Computed values

At the r2SCAN+rVV10 level, a t-HfO₂ (110) slab in vacuum (P42/nmc, 8 cation layers) (top and bottom surfaces each with 2 H₂O added per 26 Å², Miller indices of the 3.6 × 3.6 × 5.2 Å cell) (remark: not checked against measurements; it may have no barrier to the lower form; sensitive to the arrangement of H; only metastable; the k-mesh can miss a band edge) shows an ionisation energy (mean of both faces) of 5.90 eV, an electron affinity E_vac − E_C (avg. of both sides) of 0.72 eV and a computed band-gap energy (counting any surface states) of 5.2 eV.